Q: What does hybrid DFT (HSE06) give for cubic CdTe(110) grown on chalcopyrite-type ZnSnSb2(110) (remark: not checked against measurements)?
A: The valence band offset E_v(film) − E_v(substrate) is -0.83 eV and the conduction band offset E_c(film) − E_c(substrate) is 0.11 eV.